With DFT (r2SCAN), we obtain for Mg2AuIn8 in P4/mmm an average QTAIM charge of Mg of 1.42 e, an average QTAIM charge of Au of -0.99 e and an average QTAIM charge of In of -0.23 e. With r2SCAN+rVV10, we obtain for Zr3Bi2 in Pnma an average QTAIM charge of Zr of 1.00 e and an average QTAIM charge of Bi of -1.51 e. Calculations on C$_2$GeNb$_3$ in P6$_3$/mmc, no. 194 with DFT (r2SCAN) yield an average QTAIM charge of Nb of 1.51 e, an average QTAIM charge of Ge of -0.84 e and an average QTAIM charge of C of -1.84 e. With DFT (r2SCAN), we obtain for K$_7$O$_{24}$S$_6$Ta in R$\bar{3}$, no. 148 an average QTAIM charge of K of 0.90 e, an average QTAIM charge of Ta of 3.12 e, an average QTAIM charge of S of 4.07 e and an average QTAIM charge of O of -1.41 e. With r2SCAN+U, we obtain for F$_6$TiV in Fm$\bar{3}$m, no. 225 an average QTAIM charge of Ti of 2.53 e, an average QTAIM charge of V of 1.82 e and an average QTAIM charge of F of -0.73 e. Calculations on AgRhSr$_2$ in P2$_1$/m, no. 11 with DFT (r2SCAN) yield an average QTAIM charge of Sr of 1.27 e, an average QTAIM charge of Rh of -1.56 e and an average QTAIM charge of Ag of -0.97 e. With r2SCAN+rVV10, we obtain for PSb$_2$Te$_3$Y$_6$ in C2/m, no. 12 an average QTAIM charge of Y of 1.71 e, an average QTAIM charge of Sb of -1.85 e, an average QTAIM charge of P of -2.20 e and an average QTAIM charge of Te of -1.46 e. With r2SCAN+rVV10, we obtain for AcRbSSe in R3m, no. 160 an average QTAIM charge of Rb of 0.80 e, an average QTAIM charge of Ac of 2.03 e, an average QTAIM charge of Se of -1.40 e and an average QTAIM charge of S of -1.44 e. With DFT (r2SCAN), we obtain for Al$_3$NiSc$_4$ in P4/mmm, no. 123 an average QTAIM charge of Sc of 1.35 e, an average QTAIM charge of Ni of -1.66 e and an average QTAIM charge of Al of -1.24 e. With DFT (r2SCAN), we obtain for N$_3$NpSr in C2/m, no. 12 an average QTAIM charge of Sr of 1.58 e, an average QTAIM charge of Np of 2.40 e and an average QTAIM charge of N of -1.33 e. Calculations on In$_2$IrO$_6$ in P4$_2$/mnm, no. 136 with DFT (r2SCAN) yield an average QTAIM charge of In of 2.00 e, an average QTAIM charge of Ir of 2.30 e and an average QTAIM charge of O of -1.05 e. Calculations on YPd8Zn2 in C2/m with DFT (r2SCAN) yield an average QTAIM charge of Y of 1.74 e, an average QTAIM charge of Pd of -0.35 e and an average QTAIM charge of Zn of 0.52 e. With r2SCAN+rVV10, we obtain for Ba$_2$NpRb$_3$Te$_6$ in C2/m, no. 12 an average QTAIM charge of Rb of 0.78 e, an average QTAIM charge of Ba of 1.40 e, an average QTAIM charge of Np of 1.70 e and an average QTAIM charge of Te of -1.14 e. Calculations on H$_4$IN in P4/nmm, no. 129 with r2SCAN+rVV10 yield an average QTAIM charge of N of -1.16 e, an average QTAIM charge of H of 0.47 e and an average QTAIM charge of I of -0.73 e. With DFT (r2SCAN), we obtain for MgGa4Al in C2/m an average QTAIM charge of Mg of 1.57 e, an average QTAIM charge of Ga of -0.55 e and an average QTAIM charge of Al of 0.64 e. Calculations on La2Rh5Cu2In in P4/mbm with DFT (r2SCAN) yield an average QTAIM charge of La of 1.47 e, an average QTAIM charge of Rh of -0.64 e, an average QTAIM charge of Cu of -0.09 e and an average QTAIM charge of In of 0.43 e.